MgGdPtGe2 (I-4m2) by AM05+U => DOS near EF (about ±0.2 eV) 0.202 states/eV per atom, degree of spin polarisation around EF -8.40 %, maximum site-projected spin moment 6.920 μ_B
hexagonal La1 Pd1 Sn1 (P-62m) by vdW-DF-cx => DOS near EF (about ±0.2 eV) 0.303 states/eV per atom
CdMoN2 (P63mc) by LDA => DOS near EF (about ±0.2 eV) 0.150 states/eV per atom
L12 NbRu3 (Pm-3m) by PBEsol => DOS near EF (about ±0.2 eV) 1.091 states/eV per atom, mean Fermi speed 4.979 10⁵ m/s
orthorhombic Nb1 Ru2 Ta2 W1 (Cmmm) by LDA => DOS near EF (about ±0.2 eV) 0.753 states/eV per atom
tetragonal Au1 V1 (P4/nmm), pressure: 8 GPa by LDA (VWN) => DOS near EF (about ±0.2 eV) 1.373 states/eV per atom, mean Fermi speed 2.056 10⁵ m/s, degree of spin polarisation around EF 3.51 %, maximum site-projected spin moment 0.159 μ_B
Sc4AuZn3 (P4/mmm) by BEEF-vdW => DOS near EF (about ±0.2 eV) 0.801 states/eV per atom
Ba2AlSi (Amm2) by LAK => DOS near EF (about ±0.2 eV) 0.654 states/eV per atom, mean Fermi speed 2.483 10⁵ m/s
Ga2Al2BSb5 (R3m) by MS0 => DOS near EF (about ±0.2 eV) 0.029 states/eV per atom
rhombohedral Au2 Sb1 Si1 (R-3m) by MS-B86bl => DOS near EF (about ±0.2 eV) 0.389 states/eV per atom, mean Fermi speed 10.88 10⁵ m/s
cubic Co3 Ni1 (Pm-3m) by LDA => DOS near EF (about ±0.2 eV) 1.082 states/eV per atom, mean Fermi speed 3.157 10⁵ m/s, degree of spin polarisation around EF -66.63 %, maximum site-projected spin moment 1.629 μ_B
monoclinic Ba2 In3 Zn1 (Cm), at the lattice parameters of Ba2MgIn3 by PBEsol => DOS near EF (about ±0.2 eV) 0.543 states/eV per atom, direction-averaged Drude plasma frequency 2.674 eV, orientationally averaged ρλ figure of merit 30.64 10⁻¹⁶ Ω m²
orthorhombic Ag1 Au1 Pd1 Zr1 (Pmmm) by r2SCAN+SOC => DOS near EF (about ±0.2 eV) 0.666 states/eV per atom, mean Fermi speed 4.475 10⁵ m/s
rhombohedral N3 Ta1 Ti2 (R32) by r2SCAN+SOC => DOS near EF (about ±0.2 eV) 0.752 states/eV per atom
ZrMoAl6 (P4/mmm) by HISS => DOS near EF (about ±0.2 eV) 0.143 states/eV per atom
NiZnSi (Pmmm) by HSE06 => DOS near EF (about ±0.2 eV) 0.300 states/eV per atom, mean Fermi speed 8.391 10⁵ m/s